Crystal, Symmetry, Theory, Remark, Formation energy [eV/atom]
TaTi2Mo5, I4/mmm, PET-OMat-S (machine-learned potential), -, -0.10
Mg2CdSe3, Cc, LDA, -, -1.00
AlTeSe, P1, HSE06, doubtful: it includes the strain energy of another functional's geometry, -0.53
CoAg7, Fmmm, LDA, doubtful: it includes the strain energy of another functional's geometry, 0.23